Calculated properties

Compound & Space group & Case & Functional & Remark & Result \\
\hline
niobium disilicide (NbSi$_2$) & P6$_2$22, no. 180 & Al-on-Si substitution (Al$_\text{Si}$) & RPBE on r2SCAN geometries & not checked against measurements & Al impurity formation energy, referenced to bulk Al and bulk Si 0.20 eV \\
N$_2$H$_4$* → 2 NH$_2$* on Rh(211) with 1.7 EtCp/nm² preadsorbed & - & 1.78 nm² cell & rev-vdW-DF2 & not checked against measurements & reaction energy for separately adsorbed reactants and products -2.24 eV \\
Si on one Ti site 4.2 Å below the TiN(100) surface & - & - & RPBE on rescaled rev-vdW-DF2 geometries & the same calculation in rev-vdW-DF2 missed its lab check on pure metals; run without spin, though it may be magnetic & Si_Ti defect formation energy with chemical potentials from solid Si and solid Ti 3.72 eV \\
Au at an W site in a-WSi$_2$ & - & mean over sites & RPBE on r2SCAN geometries & not checked against measurements; a learned potential made the glass; some hops differ from the host atom's; sites were chosen for an easy hop of the host's atom & binding energy with an adjacent tungsten vacancy, positive when binding is favorable 0.49 eV; ΔE$_a$ vs W self-diffusion, vacancy hop (barrier difference − binding) -1.77 eV \\
α-cristobalite SiO2(101) with 4.9 NH2 per nm² & - & band of the Si-N stretch of NH2 bonded to Hf and Si (2 modes per cell) at the reacting site after the step N-H* + HfCl4 → N-HfCl3* + HCl, 1.6 nm² cell & DFT (PBEsol) & not checked against measurements; one of several forms of this termination; the product may have lower forms & I$_{IR}$ per cell (E ⊥ surface) 39 km/mol \\
HCl-induced cleavage of the Sn-O bond in the Sn(OH)$_3$-OIn(OH)$_2$(H$_2$O) cluster model of an In, Ga, Zn or Sn oxide (e.g. IGZO or ITO), in aqueous solution & - & 3 further explicit waters, etchant at 1 mol/L, its parts already together, a path on which the metal first binds the new group & ωB97M-V/C-PCM//B3LYP-D4 & this method missed its lab check; includes the metal's uptake of water; the metal may hold too few waters; forms with a further bridge, which can be much lower, were left out & Gibbs energy at 25 °C of the second transition state, where the tin–oxygen bond breaks, referenced to infinitely separated reactants -122.6 kJ mol⁻¹; product-complex free energy at 25 °C, referenced to the free reactants -129.8 kJ mol⁻¹ \\
bare Cu(100) & - & band of the antisymmetric C-H stretch of CH3 bonded to Si (6 modes per cell) at the reacting site after the step SiMe3(NMe2) → SiMe3* + NMe2*, 1.0 nm² cell & r2SCAN+rVV10 & the product may have lower forms & average interatomic distance in the bonds that stretch 1.096 Å; bond-projected interatomic force constant in Cartesian coordinates 29.6 eV/Å² \\
hafnium diboride (HfB$_2$) & P6/mmm, no. 191 & Mo diffusion by exchange with a vacancy, on Hf's site, paired with a vacancy of Hf & DFT (r2SCAN) & not checked against measurements; a lower path may be missing; activation energies built on it missed their lab check & migration barrier within the (001) plane 6.61 eV; peak energy of the highest impurity–vacancy exchange step, measured from the most strongly bound impurity–vacancy pair 6.61 eV \\